- α-quartz SiO$_2$, O$_\text{i}$-O$_\text{i}$ complex, charge 0, spin 1, about C1 symmetry, nucleus: O with 2 Si at 1.62 to 1.63 Å, 3.48 Å from the atom with the most spin: PBEsol on HSE06 geometries Fermi contact hyperfine coupling a$_{iso}$ of ¹⁷O -2.01 MHz, ¹⁷O axial hyperfine parameter b with A∥ = a + 2b -1.80 MHz, ¹⁷O NQCC -5.48 MHz, local spin population from Voronoi analysis 0.019 electrons
- m-HfO$_2$, N$_\text{O}$, charge 0, spin 1/2, on the O site with 3 Hf at a mean 2.08 Å, about C1 symmetry, nucleus: O with 3 Hf at 2.05 to 2.13 Å, 2.79 Å from the atom with the most spin: PBEsol on HSE06 geometries (remark: this charge is never the stable one) Fermi contact hyperfine coupling a$_{iso}$ of ¹⁷O -5.57 MHz, ¹⁷O axial hyperfine parameter b with A∥ = a + 2b -6.39 MHz, ¹⁷O NQCC -0.45 MHz, local spin population from Voronoi analysis 0.041 electrons
- α-Al$_2$O$_3$, Zr$_\text{Al}$, charge 0, spin 1/2, about C1 symmetry, nucleus: O with 3 Al at 1.83 to 1.99 Å and 1 Zr at 2.19 Å, 2.19 Å from the atom with the most spin: r2SCAN on HSE06 geometries (remark: in a test radical the isotropic part was over 25% off the all-electron value) Fermi contact hyperfine coupling a$_{iso}$ of ¹⁷O -10.9 MHz, ¹⁷O axial hyperfine parameter b with A∥ = a + 2b -3.29 MHz
- wurtzite ZnO (P6$_3$mc), Cu$_\text{Zn}$-V$_\text{Zn}$ complex, charge -1, spin 1, about Cs symmetry, nucleus: O with 1 Cu at 1.82 Å and 2 Zn at 1.94 Å, 1.82 Å from the atom with the most spin: r2SCAN on HSE06 geometries (remark: in a test radical the isotropic part was over 25% off the all-electron value) Fermi contact hyperfine coupling a$_{iso}$ of ¹⁷O -25.1 MHz, ¹⁷O axial hyperfine parameter b with A∥ = a + 2b -20.6 MHz
- sinoite (Si$_2$N$_2$O), Sn$_\text{Si}$, charge -1, spin 1/2, about C1 symmetry, nucleus: O with 1 Si at 1.62 Å and 1 Sn at 2.02 Å, 2.02 Å from the atom with the most spin: r2SCAN on HSE06 geometries (remark: this charge is never the stable one; in a test radical the isotropic part was over 25% off the all-electron value) Fermi contact hyperfine coupling a$_{iso}$ of ¹⁷O -141 MHz, ¹⁷O axial hyperfine parameter b with A∥ = a + 2b -30.1 MHz
- InGaZnO$_4$ (P2/m), Ag$_\text{Ga}$, Ga and Zn ordered in rows, charge -1, spin 1/2, about Cs symmetry, nucleus: O with 1 Ga at 1.82 Å, 2 Zn at 1.92 to 2.13 Å and 1 Ag at 2.22 Å, 2.22 Å from the atom with the most spin, mean of 2 alike: r2SCAN on HSE06 geometries (remark: in a test radical the isotropic part was over 25% off the all-electron value) Fermi contact hyperfine coupling a$_{iso}$ of ¹⁷O -28.9 MHz, ¹⁷O axial hyperfine parameter b with A∥ = a + 2b -12.1 MHz
- ordered Hf$_{0.5}$Zr$_{0.5}$O$_2$ (Pc), La$_\text{Hf}$, polar orthorhombic phase, Hf and Zr in alternate (001) planes, charge 0, spin 1/2, about C1 symmetry, nucleus: O with 2 Hf at 2.13 to 2.20 Å, 1 Zr at 2.27 Å and 1 O at 2.28 Å, with the most spin: DD-PBE0 on HSE06 geometries (remark: a lower, rearranged state exists; the defect's images may have set the spin's place) Fermi contact hyperfine coupling a$_{iso}$ of ¹⁷O -52.9 MHz, ¹⁷O axial hyperfine parameter b with A∥ = a + 2b -87.2 MHz, ¹⁷O NQCC -8.37 MHz, local spin population from Voronoi analysis 0.548 electrons